Computed values

Within SCAN, Si_N (site 3 of 4) in Al₂TaNbN₄O₂ (P1, No. 1) (1 in every 12 substituted) is found to have a net magnetic moment of the simulation cell (spin only) of 1 μ_B and a largest single-site spin moment (m_max) of 0.194 μ_B. Within DFT-PBE, Pb_Ga (site 1 of 2) in GaAlN₂ (P3m1, No. 156) (1 in every 8 substituted) (remark: doubtful) is found to have a net magnetic moment of the simulation cell (spin only) of 0.125 μ_B and a largest single-site spin moment (m_max) of 0.026 μ_B. Within DFT-PBEsol, Sb_S in a sheet of HfS₂ (hafnium disulfide) (7.14% Sb doping) (remark: doubtful: the moment doesn't fit the electron count, so bands are partly filled on this k-mesh) is found to have a net magnetic moment of the simulation cell (spin only) of 0.555 μ_B and a largest single-site spin moment (m_max) of 0.122 μ_B. Within WC, V_Al× in Ga₃AlN₄ (P-43m, No. 215) (supercell of 32 atoms) is found to have a net magnetic moment of the simulation cell (spin only) of 3 μ_B and a largest single-site spin moment (m_max) of 0.612 μ_B. O_Cl in Ca₃AsCl₃ (Pm-3m, No. 221) (1 in every 12 substituted) was studied in DFT (LDA) (remark: doubtful), where its net magnetic moment of the simulation cell (spin only) equals 0.000 μ_B and its largest single-site spin moment (m_max) equals 0.000 μ_B. In_Ti (site 2 of 3) in TiSiC₂ (P3m1, No. 156) (1 in every 9 substituted) was studied in DFT-r2SCAN (remark: doubtful), where its net magnetic moment of the simulation cell (spin only) equals 0.348 μ_B and its largest single-site spin moment (m_max) equals 0.017 μ_B. V_Ga× (site 2 of 2) in InAlGa₂O₆ (Cm, No. 8) (supercell of 30 atoms) was studied in DFT-PBEsol, where its net magnetic moment of the simulation cell (spin only) equals 3 μ_B and its largest single-site spin moment (m_max) equals 0.546 μ_B. Within DFT-r2SCAN, Nb_Ru in ZrRuO₄ (Cmmm, No. 65) (1 in every 4 substituted) is found to have a net magnetic moment of the simulation cell (spin only) of 1 μ_B and a largest single-site spin moment (m_max) of 1.160 μ_B. Within DFT-HSE06, As substituting for Se in a sheet of SnSSe (8.33% As) is found to have a net magnetic moment of the simulation cell (spin only) of 1 μ_B and a largest single-site spin moment (m_max) of 0.184 μ_B. Within DFT-PBEsol, As_Se (site 1 of 2) in Cd₅S₃Se₂ (Cm, No. 8) (1 in every 6 substituted) (remark: doubtful: the moment doesn't fit the electron count, so bands are partly filled on this k-mesh) is found to have a net magnetic moment of the simulation cell (spin only) of 0.556 μ_B and a largest single-site spin moment (m_max) of 0.095 μ_B. V_Si× (site 6 of 7) in Ge₅Si₇ (P3m1, No. 156) (supercell of 36 atoms) was studied in DFT (LDA) (remark: doubtful), where its net magnetic moment of the simulation cell (spin only) equals 0.223 μ_B and its largest single-site spin moment (m_max) equals 0.045 μ_B. Within DFT-r2SCAN, In_Cd (next to 4 Te) in Mg₂Cd₂STe₃ (Pmm2, No. 25) (1 in every 8 substituted) (remark: doubtful) is found to have a net magnetic moment of the simulation cell (spin only) of 0.493 μ_B and a largest single-site spin moment (m_max) of 0.124 μ_B. Within WC, Te substituting for Sb in Li2AgSb (Cmcm) (1 in 8) (remark: doubtful) is found to have a net magnetic moment of the simulation cell (spin only) of 0.215 μ_B and a largest single-site spin moment (m_max) of 0.018 μ_B. S_Cl in CsMgCl₃ (cesium magnesium chloride) (P6₃/mmc, No. 194) (1 in every 18 substituted) was studied in TPSS, where its net magnetic moment of the simulation cell (spin only) equals 1 μ_B and its largest single-site spin moment (m_max) equals 0.501 μ_B. Within DFT-PBE, S_Se× in LiCrSSe (R3m, No. 160) (supercell of 28 atoms) is found to have a net magnetic moment of the simulation cell (spin only) of 21 μ_B and a largest single-site spin moment (m_max) of 2.778 μ_B. Within DFT-PBEsol, S substituting for N in Sr2CN2Cl2 (C2/m) (12.5% S) is found to have a net magnetic moment of the simulation cell (spin only) of 1 μ_B and a largest single-site spin moment (m_max) of 0.192 μ_B. Within r2SCAN+rVV10, V_N× (site 2 of 3) in Ga₂AlN₃ (Cmc2₁, No. 36) (supercell of 24 atoms) (remark: doubtful) is found to have a net magnetic moment of the simulation cell (spin only) of 0.311 μ_B and a largest single-site spin moment (m_max) of 0.067 μ_B. Within DFT-PBEsol, N_O (site 2 of 4) in Y₂TaNbO₈ (C2, No. 5) (12.5% N doping) is found to have a net magnetic moment of the simulation cell (spin only) of 1 μ_B and a largest single-site spin moment (m_max) of 0.244 μ_B. Cl_O (site 3 of 3) in double perovskite tricalcium tungstate (4.17% Cl doping) was studied in DFT-PBEsol (remark: doubtful), where its net magnetic moment of the simulation cell (spin only) equals 0.475 μ_B and its largest single-site spin moment (m_max) equals 0.119 μ_B. Within DFT-PBE, C substituting for N (site 2 of 4) in Ge2TiSiN4O2 (P1) (25% C) is found to have a net magnetic moment of the simulation cell (spin only) of 1 μ_B and a largest single-site spin moment (m_max) of 0.232 μ_B. Te_Br in LiNaClBr (R3m, No. 160) (biaxial ε∥ = -1.5% on (0001), doping level 1/7) was studied in optB86b-vdW, where its net magnetic moment of the simulation cell (spin only) equals 1 μ_B and its largest single-site spin moment (m_max) equals 0.388 μ_B. Cu_Pd (site 2 of 2) in Co₄Pd₃ (C2/m, No. 12) (11.1% Cu doping) was studied in DFT-PBEsol, where its net magnetic moment of the simulation cell (spin only) equals 23.43 μ_B and its largest single-site spin moment (m_max) equals 1.831 μ_B. V_Ge× in tetragonal germania (supercell of 24 atoms) was studied in PW91 (remark: doubtful: the moment doesn't fit the electron count, so bands are partly filled on this k-mesh), where its net magnetic moment of the simulation cell (spin only) equals 3.705 μ_B and its largest single-site spin moment (m_max) equals 0.361 μ_B. Within rev-vdW-DF2, V_Te× (site 4 of 4) in SnGe₄SeTe₄ (Cm, No. 8) (supercell of 30 atoms) (remark: doubtful) is found to have a net magnetic moment of the simulation cell (spin only) of 0.108 μ_B and a largest single-site spin moment (m_max) of 0.012 μ_B.